DFT results

[r2SCAN+rVV10] KZnSbSe3 [P2_1/m]: number of electrons in occupied 5p states per Sb atom = 2.4, number of electrons in occupied 4p states per Se atom = 4.9, band center ε_4p − E_VBM of occupied Se states = -2.16 eV